La3ZrO in Pm-3m, neutral O vacancy, 40-atom cell, from the pure elements by HSE (remark: doubtful: it includes the strain energy of another functional's geometry) -> formation energy 6.75 eV
tetragonal Zr₄AuAs in P4/mcc, no. 124 by HSE (remark: doubtful: it includes the strain energy of another functional's geometry) -> formation energy -0.69 eV/atom
Zr2NbSi2 in P4/mbm, Mn substituting for Nb, 1 in 6 by HSE (remark: doubtful: it includes the strain energy of another functional's geometry) -> substitution energy 0.92 eV
monoclinic SrNi₂In₂ in C2/m, no. 12 by r2SCAN+rVV10 -> calculated band gap 0.00 eV
(010)-oriented orthorhombic In₅P₂Sb₃ surface in Immm, no. 71, 11.5 Å film by GGA-PBEsol -> calculated band gap 0.00 eV
(010)-oriented orthorhombic bismuth indate surface in Pna2₁, no. 33, 5.6 Å film by GGA-PBEsol -> surface energy 0.63 J/m2
MnNiCu2 in I-4m2, (100) surface, 7.2 Å film by HSE -> calculated band gap 0.00 eV
(100)-oriented orthorhombic CoNi₃Al₃ surface in Imm2, no. 44, 6.6 Å film by rMS-RPBEl (remark: doubtful: it includes the strain energy of another functional's geometry) -> surface energy 2.03 J/m2
Ti6Al2C in Fm-3m, (111) surface, 4.7 Å film by SevenNet-0 (machine-learned potential) -> surface energy 1.56 J/m2
tetragonal CuGa₂Te₄ in I-42m, no. 121 by r2SCAN+D4+SOC -> density of states within about 0.2 eV of the Fermi level 0.449 states/eV per atom
(100)-oriented tetragonal PtPb₂ surface in I4/mcm, no. 140, 13.9 Å film by AM05 -> work function 3.48 eV
Mg2YPt9 in P4/mmm, Ag substituting for Mg, 1 in 4 by OFR2 (remark: doubtful: it includes the strain energy of another functional's geometry) -> substitution energy 2.54 eV
tetragonal Ti₂Fe₂IrRhAl₂ in P-4m2, no. 115, neutral iridium-on-aluminum antisite defect, 32-atom cell by MS1 (remark: doubtful) -> net spin moment of the cell 2 μB
orthorhombic Rb₃Li₂I₅ in Immm, no. 71 by HISS -> calculated band gap 4.82 eV
PdAuSnSb in P3m1, (11-20) surface, 4.2 Å film by N12 -> work function 3.82 eV
tetragonal Sr₂Zn₄AlSn₃ in P-4m2, no. 115 by r2SCAN+SOC -> calculated band gap 0.00 eV
In2PbBr6 in R3, neutral In vacancy (site 1 of 2), 36-atom cell by r²SCAN -> mean outward shift of the defect site's first shell of neighbours 0.209 Å, largest shift of a host atom 1.165 Å
Cs4KH5, (11-20) film, about 9 Å thick (on the ordered crystal's own axes), with Tl for the outermost Cs by r²SCAN -> ionization energy 4.10 eV
hexagonal Mg₃YZn₃ in P6₃/m, no. 176 by r²SCAN -> volume 20.0 Å³/atom
Pd2Au2Bi in P4/mbm, (100) surface, 3.6 Å film by HSE (remark: doubtful) -> density of states within about 0.2 eV of the Fermi level 0.374 states/eV per atom
(10-10)-oriented hexagonal Ti₆PtGe₂ surface in P-62m, no. 189, 6.2 Å film by HSE (remark: doubtful: it includes the strain energy of another functional's geometry) -> surface energy 2.28 J/m2
rhombohedral Mg₃Al₂Se₆ in R3, no. 146, magnesium-site copper, 1 in 9 by GGA-PBEsol -> net spin moment of the cell 1 μB, largest spin moment on one atom 0.243 μB
Sr2ScBiO6 in R-3 by GGA-PBEsol (remark: doubtful) -> hole mass (harmonic mean over directions) 2.702 m_e
tetragonal PtAu₃ in P4/mmm, no. 123 by PET-OMat-S (machine-learned potential) -> volume 17.3 Å³/atom